Calculated properties

Compound, Symmetry, Functional, Result, experiment
MgCdTe2, P-4m2, r2SCAN+rVV10, crystal density 4.79 g/cm³; energy above the convex hull of competing phases 3 meV atom⁻¹; E_coh 2.81 eV atom⁻¹, -
Pr3Pt8Ga3, C2/m, isotropic Eliashberg theory in r2SCAN, r2SCAN-based critical temperature within the isotropic Migdal–Eliashberg formalism 0.0 K, -
Mg2GaSbN4, Pc, "at 0 K, r2SCAN+rVV10", largest clamped electro-optic coefficient 1.39 pm/V; max. n³r^S 16.4 pm/V; n³r^S/ε in the optimum orientation (ε ∥ applied field) 1.69 pm/V, -
antiperovskite Ba3SnO, Pm-3m, r2SCAN, ΔHf -1.6 eV atom⁻¹, -
chalcopyrite ZnGeAs2, -, Boltzmann equation in r2SCAN, "r2SCAN BTE coherent share of κ_lat at 300 K 1.22 %; maximum-to-minimum directional phonon thermal conductivity ratio at 300 K from the r²SCAN functional 1.04; smallest principal value of the lattice thermal conductivity tensor at 300 K calculated with the r²SCAN functional 19.33 W/m·K; r2SCAN average phonon linewidth-to-frequency ratio at 300 K 0.7 %; isotropic average of the lattice thermal conductivity tensor at 300 K (Boltzmann transport, r2SCAN meta-GGA) 19.58 W/m·K", thermal conductivity 10.5 W/(m K) (298 K)
Sr3Al2As4, C2/c, "r2SCANh, of the electrons alone, at long wavelengths", n_max − n_min 0.132; real part of the refractive index 2.760, -
AgInSeS, Cc, HSE06, calculated Eg 1.2 eV, -
YScSb, P4/nmm, r2SCAN+rVV10, shear elastic modulus 48 GPa; modulus of elasticity 119 GPa, -
Sr2Zn2Al, Immm, r2SCAN, crystal density 4.18 g/cm³; energy above the convex hull of competing phases -6 meV atom⁻¹; E_coh 2.28 eV atom⁻¹; electronic DOS g(EF) 0.59 per eV per atom, -
(100)-oriented Mn3Pd7 surface, C2/m, r2SCAN+rVV10, electron work function 4.4 eV, -
NaSrGaF6, P212121, r2SCAN, shear elastic modulus 20 GPa; modulus of elasticity 52 GPa, -
Cu2ZnSnTe3S, Cm, r2SCAN+rVV10, average C_abs/V of a small sphere in water (λ = 400–700 nm) 7.2 μm² per μm³, -
Ca3Si2O7, P21/c, "Meep, on r2SCAN with the gap of HSE06", wire-grid PER at 193 nm 0.1 dB; pass-axis transmittance of the wire grid at 193 nm 96 %, -
Sr2YTaO6, P21/c, r2SCAN, crystal density 6.38 g/cm³; energy above the convex hull of competing phases -45 meV atom⁻¹; E_coh 6.72 eV atom⁻¹, -
(110)-oriented Ta3Si surface, P42/n, r2SCAN, surface formation energy 2.4 J/m^2, -
Cd2Zn2SeS3, C2, r2SCAN+rVV10, bulk modulus B 69 GPa, -